When AgMgSe2 in P4/mmm, #123 is calculated with r2SCAN, the Ag 4d contribution to N(EF) in states per eV per Ag atom is 0.22 and the Se 4p contribution to N(EF) in states per eV per Se atom is 0.45.
When Y4NCl6 in Pbam is calculated with r2SCAN+rVV10, the Y 4d contribution to N(EF) in states per eV per Y atom is 0.57, the N 2p contribution to N(EF) in states per eV per N atom is 0.047 and the Cl 3p contribution to N(EF) in states per eV per Cl atom is 0.046.
When Zr4N3 in C2/m is calculated with r2SCAN, the Zr 4d contribution to N(EF) in states per eV per Zr atom is 0.49 and the N 2p contribution to N(EF) in states per eV per N atom is 0.097.
When Mg6CuAu5 in Cmmm is calculated with r2SCAN, the Cu 3d contribution to N(EF) in states per eV per Cu atom is 0.054 and the Au 5d contribution to N(EF) in states per eV per Au atom is 0.044.
When Ti2TaS6 in P-31m, #162 is calculated with r2SCAN+rVV10, the Ti 3d contribution to N(EF) in states per eV per Ti atom is 0.97, the Ta 5d contribution to N(EF) in states per eV per Ta atom is 0.76 and the S 3p contribution to N(EF) in states per eV per S atom is 0.12.
When Sr3Cu4Si4 in Immm, #71 is calculated with r2SCAN, the Sr 4d contribution to N(EF) in states per eV per Sr atom is 0.43, the Cu 3d contribution to N(EF) in states per eV per Cu atom is 0.14 and the Si 3p contribution to N(EF) in states per eV per Si atom is 0.58.
We ran r2SCAN on Li2CePaSe4 in P2/m, #10 and found that its Ce 5d contribution to N(EF) in states per eV per Ce atom is 0.17, its Ce 4f contribution to N(EF) in states per eV per Ce atom is 0.29, its Pa 6d contribution to N(EF) in states per eV per Pa atom is 0.36, its Pa 5f contribution to N(EF) in states per eV per Pa atom is 1.09 and its Se 4p contribution to N(EF) in states per eV per Se atom is 0.027.
We ran r2SCAN on Sr8AgZn2 in Cm, #8 and found that its Sr 4d contribution to N(EF) in states per eV per Sr atom is 0.79, its Ag 4d contribution to N(EF) in states per eV per Ag atom is 0.024 and its Zn 3d contribution to N(EF) in states per eV per Zn atom is 0.005.
When Sc5CS4 in I4/mmm is calculated with r2SCAN, the Sc 3d contribution to N(EF) in states per eV per Sc atom is 0.63, the C 2p contribution to N(EF) in states per eV per C atom is 0.071 and the S 3p contribution to N(EF) in states per eV per S atom is 0.055.
We ran r2SCAN on Hf2Zr2Co2In5 in P2/m, #10 and found that its Hf 5d contribution to N(EF) in states per eV per Hf atom is 0.38, its Zr 4d contribution to N(EF) in states per eV per Zr atom is 0.53, its Co 3d contribution to N(EF) in states per eV per Co atom is 0.26, its In 5s contribution to N(EF) in states per eV per In atom is 0.014 and its In 5p contribution to N(EF) in states per eV per In atom is 0.16.
We ran r2SCAN on MgCuAg14 in Amm2, #38 and found that its Cu 3d contribution to N(EF) in states per eV per Cu atom is 0.084 and its Ag 4d contribution to N(EF) in states per eV per Ag atom is 0.042.
We ran r2SCAN on La2Al2Ge2C in C2/m and found that its La 5d contribution to N(EF) in states per eV per La atom is 0.12, its La 4f contribution to N(EF) in states per eV per La atom is 0.022, its Al 3p contribution to N(EF) in states per eV per Al atom is 0.016, its Ge 4s contribution to N(EF) in states per eV per Ge atom is 0.003, its Ge 4p contribution to N(EF) in states per eV per Ge atom is 0.13 and its C 2p contribution to N(EF) in states per eV per C atom is 0.081.